DFT results

[rev-vdW-DF2] ligand dissociation Rh(C2H4)2(acac)* → acac* + Rh(C2H4)2* on the (111) facet of Rh, acac: acetylacetonate (remark: it probably has a faster way to split): transition-state Rh–O bond length for the bond being broken = 2.90 angstrom, abs(ν_imag) at the TS, rigid slab = 41 cm-1, Bader charge on the adsorbate in the transition state (net) = -0.50 e, ΔE_ZPE‡ for the forward reaction = -0.05 eV